Task: estimate the PET-OMat-S (machine-learned potential) result for KGaSe$_2$ (space group C2/c, no. 15).
Answer: bulk elastic modulus 13 GPa

Task: estimate the r2SCAN+rVV10 result for Nb substituting for Ta in TaIrCo (space group P63/mmc) (8.33% Nb).
Answer: average DOS within approximately ±0.4 eV of the Fermi level 0.636 states/eV per atom

Task: estimate the r2SCAN result for a germanium-on-aluminum substitution in V-phase Sc$_2$AlSi$_2$ (substitution level 1/6).
Answer: average DOS within approximately ±0.4 eV of the Fermi level 0.397 states/eV per atom

Task: estimate the SG4 result for a (10$\bar{1}$1)-oriented Ni$_2$AuSn$_2$Sb$_2$ surface (space group R$\bar{3}$m, no. 166) (11.0 Å slab).
Answer: average DOS within approximately ±0.2 eV of the Fermi level 0.550 states/eV per atom

Task: estimate the HSEsol result for magnesium hafnate (MgHfO$_3$) (space group R$\bar{3}$, no. 148).
Answer: electron band mass 1.86 m0

Task: estimate the rMS-RPBEl result for a (010)-oriented HfIn$_2$ surface (space group Cmmm, no. 65) (6.7 Å slab) (remark: doubtful).
Answer: average DOS within approximately ±0.2 eV of the Fermi level 0.500 states/eV per atom

Task: estimate the r2SCAN+SOC result for a niobium-on-hafnium substitution in HfZr$_2$MoN$_4$ (space group P3m1, no. 156) (substitution level 1/4).
Answer: average DOS within approximately ±0.4 eV of the Fermi level 0.460 states/eV per atom

Task: estimate the HISS result for C14 Be$_2$Re.
Answer: calculated energy band gap 0.00 eV

Q: What does PBEsol give for a copper-on-zinc substitution (3-fold site) in Sr$_2$PdZn$_5$ (space group P2$_1$/m, no. 11) (substitution level 1/20)?
A: The lattice parameter a is 4.465 Å, the lattice parameter b is 9.042 Å, the lattice parameter c is 8.381 Å, the ⟨d⟩ from the doped site to its 3 NNs is 2.548 Å and the relative change in volume per atom is -0.650 %.

Q: What does r2SCAN+rVV10 give for a neutral vacant vanadium site in ZrVMn$_4$ (space group F$\bar{4}$3m, no. 216) (24-site supercell) (remark: doubtful)?
A: The average DOS within approximately ±0.4 eV of the Fermi level is 0.919 states/eV per atom, the spin polarisation of the electronic states near the Fermi level is -7.91 %, the M$_{tot}$ per cell is 26.72 Bohr magnetons and the maximum site-projected spin moment is 2.632 Bohr magnetons.

Q: What does BEEF-vdW give for the (10$\bar{1}$0) face of zinc hexafluorostannate (ZnSnF$_6$) (space group R$\bar{3}$, no. 148) (6.0 Å slab)?
A: The electron affinity (EA) is 6.44 eV.

Q: What does r2SCAN+rVV10 give for melilite-type Sr$_2$MnGe$_2$OS$_6$ (remark: not the ground state)?
A: The maximum site-projected spin moment is 4.321 Bohr magnetons.

Task: estimate the MACE-MPA-0 (machine-learned potential) result for Sr2As5P (space group Cm).
Answer: bulk elastic modulus 45 GPa

Q: What does TASK give for ε-tantalum nitride (space group P$\bar{6}$2m, no. 189)?
A: The average DOS within approximately ±0.4 eV of the Fermi level is 0.087 states/eV per atom.

Q: What does MACE-MPA-0 (machine-learned potential) give for a neutral vacant cobalt site in FeRh$_2$Co (space group I$\bar{4}$m2, no. 119) (32-atom cell, chemical potentials of the pure elements)?
A: The formation energy E$_f$ is 1.54 eV.

Q: What does LDA give for a neutral H interstitial in Mg8LaZn4 (space group I4/mmm) (52-atom cell, from the pure elements) (remark: doubtful: it includes the strain energy of another functional's geometry)?
A: The formation energy E$_f$ is -0.29 eV.

Task: estimate the r2SCAN result for Hf$_8$Ru$_2$CoRh (space group I4/mmm, no. 139).
Answer: average DOS within approximately ±0.4 eV of the Fermi level 0.815 states/eV per atom, spin polarisation of the electronic states near the Fermi level -4.45 %, maximum site-projected spin moment 1.482 Bohr magnetons and mixing energy relative to Hf$_4$RuRh and Hf$_4$RuCo in the P4/mmm structure 0.994 meV per atom

Task: estimate the MACE-MPA-0 (machine-learned potential) result for a tin-on-aluminum substitution in La$_2$PtAl$_3$ (space group R$\bar{3}$m, no. 166) (substitution level 1/12).
Answer: ΔE$_{sub}$ -0.09 eV

Q: What does PBEsol give for the (100) surface of MnFe3 (space group I4/mmm) (6.9 Å film) (remark: doubtful)?
A: The mean nearest-neighbour distance is 2.393 Å, the film thickness t from the outermost nuclear positions is 5.342 Å and the shortest interatomic contact is 2.346 Å.

Task: estimate the r2SCAN result for Ca5Ir3O12 (space group P-62m).
Answer: average DOS within approximately ±0.4 eV of the Fermi level 0.499 states/eV per atom, G$_H$ 72.67 GPa, modulus of elasticity (Hill average) 185.2 GPa, elastic stiffness coefficient c$_{11}$ 213.1 GPa, elastic stiffness coefficient c$_{12}$ 88.31 GPa and elastic stiffness coefficient c$_{13}$ 70.05 GPa

Task: estimate the r2SCAN result for a (100)-oriented V$_3$W$_3$Mo$_2$ surface (space group Immm, no. 71) (7.7 Å slab).
Answer: specific surface energy 3.60 J/m²

Task: estimate the PBEsol result for a (001)-oriented HfMn$_4$As$_2$ surface (space group P4$_2$/mnm, no. 136) (9.4 Å slab) (remark: doubtful).
Answer: net magnetization 0.42 μB per atom

Task: estimate the PBEsol result for the (001) surface of Ti6Co5Cu (space group Immm) (18.8 Å film).
Answer: net magnetization 0.13 μB per atom

Q: What does r2SCAN give for a (010)-oriented Mo$_2$Si$_3$C$_5$ surface (space group Imm2, no. 44) (22.9 Å slab)?
A: The mean nearest-neighbour distance is 1.900 Å, the film thickness t from the outermost nuclear positions is 21.86 Å and the shortest interatomic contact is 1.794 Å.

Task: estimate the HSE06 result for Ca3Ga4Si2 (space group C2/m).
Answer: calculated energy band gap 0.00 eV

Task: estimate the N12 result for a (100)-oriented film of Ag$_4$Al$_3$ (approximately 11 Å thick, {211} in cubic notation, with lithium replacing the outermost silver).
Answer: average DOS within approximately ±0.2 eV of the Fermi level 0.301 states/eV per atom

Task: estimate the HISS result for a (11$\bar{2}$0)-oriented LaMnSbO$_6$ surface (space group P312, no. 149) (5.1 Å slab).
Answer: calculated energy band gap 3.92 eV

Q: What does PET-OMat-S (machine-learned potential) give for Pt$_3$Cu$_7$ (space group C2/m, no. 12) (remark: without LO-TO splitting)?
A: The highest phonon wavenumber at q = 0 (without LO–TO splitting) is 227 cm-1.

Task: estimate the MACE-MPA-0 (machine-learned potential) result for TiCoGa$_2$ (space group Cmcm, no. 63) (remark: without LO-TO splitting).
Answer: highest phonon wavenumber at q = 0 (without LO–TO splitting) 255 cm-1

Task: estimate the r2SCAN result for a (001) film of NbV2Ga2 (about 10 Å thick ({110} on the underlying tetragonal axes), with Ti for the outermost V) (remark: doubtful).
Answer: WF 3.05 eV

Q: What does r2SCAN+D3(BJ)-ATM give for a neutral titanium antisite on the niobium site in Zr$_2$Ti$_3$NbN$_6$ (space group P3m1, no. 156) (48-atom cell, chemical potentials of the pure elements)?
A: The formation energy E$_f$ is -1.66 eV.

Task: estimate the PBEsol result for Nb$_8$Cu$_3$NiAl$_{12}$ (space group R$\bar{3}$m, no. 166).
Answer: V/N 14.8 Å^3/atom